Calculated properties

With PBEsol + Boltzmann transport, we obtain for CaZn5 (P6/mmm, No. 191) (remark: the same calculation in r2SCAN missed its lab check) an a-axis phonon-limited resistivity at 373 K of 17.6 micro-ohm cm, a c-axis phonon-limited resistivity at 373 K of 11.9 micro-ohm cm and an average electrical resistivity over crystal directions at 373 K, phonon scattering only of 15.2 micro-ohm cm.
Calculations on YCu2Si2 (I4/mmm, No. 139) with RPBE + Boltzmann transport (remark: the same calculation in r2SCAN missed its lab check) yield an a-axis phonon-limited resistivity at 373 K of 14.0 micro-ohm cm, a c-axis phonon-limited resistivity at 373 K of 13.9 micro-ohm cm and an average electrical resistivity over crystal directions at 373 K, phonon scattering only of 13.9 micro-ohm cm.